Compound, Space group, System, Method, Result
monoclinic gallium(III) oxide, -, "iron–lithium defect pair (Fe_{Ga}–Li_{Ga}), charge -2, spin 5/2, on the Ga site with 6 O at a mean 2.00 Å and the Ga site with 6 O at a mean 2.00 Å, about C1 symmetry, nucleus: Ga with 4 O at 1.79 to 1.88 Å, 3.23 Å from the atom with the most spin", hybrid DFT (HSE06), e²qQ/h for ⁶⁹Ga -23.3 MHz; EFG asymmetry (Vxx − Vyy)/Vzz 0.58; local spin population from Voronoi analysis 0.012 electrons; integrated s spin density inside the atomic PAW sphere 0.004 electrons; spin-up minus spin-down p occupation in the atom's PAW sphere 0.007 electrons; Nd↑ − Nd↓ in the atom's PAW sphere 0.004 electrons
wurtzite gallium(III) nitride, No. 186, "beryllium–magnesium defect pair (Be_{Ga}–Mg_{Ga}), charge -1, spin 1/2, about C1 symmetry, nucleus: Ga with 4 N at 1.93 to 1.97 Å, 1.97 Å from the atom with the most spin", r²SCAN on HSE06 geometries, e²qQ/h for ⁶⁹Ga 5.86 MHz; local spin population from Voronoi analysis -0.006 electrons